Simulation summary

orthorhombic ScHf3Ir4 in Pmmm
functional: r²SCAN
small-sphere absorption in water over the 400–700 nm range: 14 μm²/μm³
small-sphere absorption in water over the 700–1350 nm range: 5.8 μm²/μm³

tetragonal divanadium hydride in I41/amd
functional: r²SCAN
small-sphere absorption in water over the 400–700 nm range: 10 μm²/μm³
small-sphere absorption in water over the 700–1350 nm range: 4.8 μm²/μm³

orthorhombic Sc6RhAl5 in Cmmm
functional: r²SCAN
small-sphere absorption in water over the 400–700 nm range: 15 μm²/μm³
small-sphere absorption in water over the 700–1350 nm range: 4.0 μm²/μm³

orthorhombic Y4GaGeN in Cmcm
functional: r²SCAN
small-sphere absorption in water over the 400–700 nm range: 19 μm²/μm³
small-sphere absorption in water over the 700–1350 nm range: 5.3 μm²/μm³